DFT results

1. a regular Si-O bond near the interface of SiO2 on the polar faces of 4H-SiC (model 3), 0.2 Å into the amorphous SiO2 from interface 1, the Si face, (0001), of 4H-SiC against SiO2, total charge 0, reaction: Si-O + NH3 → Si-NH2 + H-O: DFT (r2SCAN) (remark: one path at one site in one model; the bonds that change differ from those named; only H's modes are counted, with one too many at the saddle; not checked against measurements) ZPE correction to Ea,fwd with ordinary hydrogen (protium) -0.034 eV, zero-point energy of the transition state minus that of the reactant state, with deuterium -0.024 eV, change in reverse barrier height due to zero-point energy, H case -0.004 eV, zero-point shift of the backward barrier, ²H -0.003 eV, zero-point energy correction to the reaction energy, with hydrogen -0.030 eV, ZPE correction to the reaction energy (D) -0.021 eV